Within r²SCAN+rVV10, K$_{4}$Ce$_{3}$ScS$_{8}$ in No. 166 is found to have a spin splitting between the valence band edges of 0.03 eV and a spin splitting between the conduction band edges of 0.04 eV.
MgPtSbO6 in P-31c was studied in DFT (r2SCAN), where its Drude plasma frequency equals 1.35 eV, its Fermi velocity v$_{F}$ (rms) equals 1.64 ×10⁵ m/s, its ρ·λ equals 47.5 ×10⁻¹⁶ Ω m², its ħω_p,min equals 1.31 eV, its highest plasma frequency ω$_{p}$ in any direction equals 1.42 eV and its product of bulk resistivity and mean free path (ρ$_{0λ}$) along the optimal axis equals 43.5 ×10⁻¹⁶ Ω m².
Within DFT (r2SCAN), CaCu$_{2}$Sb$_{2}$ in No. 139 is found to have a Bader partial charge averaged over Ca sites of 1.45 e, a Bader partial charge averaged over Cu sites of -0.04 e and a Bader partial charge averaged over Sb sites of -0.69 e.
Sc2CoGaC in P4/mmm was studied in DFT (r2SCAN), where its shortest Co–C bond length equals 1.87 Å, its shortest Sc–C bond length equals 2.25 Å and its shortest Sc–Ga bond length equals 2.93 Å.
Within DFT (r2SCAN), Pu$_{2}$Pt$_{3}$Si$_{5}$ in No. 72 is found to have a Pu-6d N(E$_{F}$) per eV per Pu atom of 0.23, a Pu-5f N(E$_{F}$) per eV per Pu atom of 1.55, a Pt-5d N(E$_{F}$) per eV per Pt atom of 0.14 and a Si-3p N(E$_{F}$) per eV per Si atom of 0.13.
Within hybrid DFT (HSE06), Sr$_{2}$GaAlS$_{5}$ in No. 36 is found to have a calculated band-gap energy of 3.10 eV.
Within DFT (r2SCAN), Ti$_{2}$Rh$_{5}$Au in No. 55 is found to have a mean ε2 over 800–2500 nm (interband only, no Drude term) of 41.
TlEuMnS3 in P21/m was studied in DFT (r2SCAN), where its magnetization M equals 0.00 μB per atom.